Simulation summary

a-Al2O3 (7.2 OH/nm²), reaction O-H* + Ru(EtCp)2 → O-Ru(EtCp)* + EtCpH (Ru(EtCp)2 = bis(ethylcyclopentadienyl)ruthenium) at a full inhibitor layer of (dimethylamino)trimethylsilane (bound by SiMe3(NMe2) + H* → SiC3H9* + C2H7N; 2.7 per nm²), less one molecule per cell,, 1.11 nm² cell, gas at 10 Pa by transition-state theory on rev-vdW-DF2//r2SCAN+rVV10 (remark: not checked against measurements; an unconfirmed saddle; one patch of a glass that a learned potential made; the slab has a lower form; with estimated vibrations) -> base-10 logarithm of the per-site net rate in s⁻¹ at 150 °C, assuming no competing reactions -27.1, base-10 logarithm of the per-site net rate in s⁻¹ at 250 °C, assuming no competing reactions -22.4, base-10 logarithm of the per-site net rate in s⁻¹ at 350 °C, assuming no competing reactions -19.2
bare Mo(110), reaction SiH2(NEt2)2 → SiH(NEt2)2* + H* (SiH2(NEt2)2 = bis(diethylamino)silane) at a full inhibitor layer of butanethiol (bound by BuSH → C4H9S* + ½ H2; 5.9 per nm²), less one molecule per cell,, 1.54 nm² cell, gas at 10 Pa by transition-state theory on rev-vdW-DF2//r2SCAN+rVV10 (remark: not checked against measurements; from a constrained structure, not a true saddle; the final products' energy is unknown; with estimated vibrations) -> base-10 logarithm of the per-site net rate in s⁻¹ at 150 °C, assuming no competing reactions -59.6, base-10 logarithm of the per-site net rate in s⁻¹ at 250 °C, assuming no competing reactions -48.8, base-10 logarithm of the per-site net rate in s⁻¹ at 350 °C, assuming no competing reactions -41.5